Computed values

Mo3Co3Sn2Si2 [Pm]; PET-OMat-S (machine-learned potential); Debye characteristic temperature from elastic data 353.1 K
GaAl3As4 [#215]; DFT-r2SCAN; atomic volume 23 Å³/atom